formula	space group	case	theory	heat of solution of oxygen on the nitrogen sublattice [eV]	E_sol(O_N) at the solubility limit [eV]	change in supercell volume on replacing one nitrogen atom with oxygen [Å3]
Zr7N8	P-1	dilute O solute	DFT-r2SCAN	-3.34	0.87	-0.1
eta-Ta2N3	Pnma	dilute O solute	DFT-r2SCAN	-3.84	-0.02	0.5